DFT results

| formula | symmetry | system | theory | remark | highest-frequency Γ mode without LO–TO splitting [cm-1] |
|---|---|---|---|---|---|
| AlGaSe5 | No. 82 | external pressure of 1.5 GPa | PBEsol | without LO-TO splitting | 374 |
| Co3Si | P63/mmc | +1.2% uniaxial strain along [0001] | HSE06 | without LO-TO splitting | 367 |
| SrLaAu2P2 | No. 164 | uniaxially strained by -3.6% along [11-20], zero transverse strain | HSE06 | without LO-TO splitting | 288 |
| CsLaSe2O8 | P-3m1 | on the lattice of CsLaS2O8 | r2SCAN | without LO-TO splitting | 988 |
| Be6S5O | P31m | - | r2SCAN | without LO-TO splitting | 672 |
| HfTaPt4 | No. 47 | - | PET-OMat-S (machine-learned potential) | without LO-TO splitting | 169 |
| Ti2W | I4/mmm | -1.5% biaxial strain in the (001) plane | PBEsol | without LO-TO splitting | 272 |
| Ca3AlO | No. 221 | +1% strain applied along the [110] axis | HSE06 | doubtful: the k-mesh, or the interpolation on it, may be too coarse; without LO-TO splitting | 285 |